According to HSE06, a vacancy on the Si sublattice near the nitrided SiO$_2$/4H-SiC interface on the polar faces (3.8 Å into the 4H-SiC from interface 2, the C face, (000-1), of 4H-SiC against nitrided SiO2, at a site bonded to 4 C) (remark: one site in one model; the defect moves or rebonds away from this site; its rebonding leaves an atom further out short of a bond) has a total spin magnetization in charge state +1 of 1 Bohr magnetons, a d$_{min}$(C–C) across the vacancy, q = +1 of 1.57 Å and a maximum Hirshfeld spin moment on a single atom (C), charge state +1 of 0.48 Bohr magnetons.
According to PBEsol ΔSCF on r2SCAN+rVV10 geometries, a Cl atom (bonded to 4 Cu of the surface) of the adsorbed product of the step WCl5 → WCl4* + Cl* on pristine copper (100) substrate (adsorbed at an areal density of 0.99/nm²) (remark: not checked against measurements; may be in another magnetic state; the product may have lower forms) has a Cl 2p3/2 binding energy shift relative to Cl bonded to H in gas-phase HCl (work function of the adsorbate-free surface added) of -4.08 eV.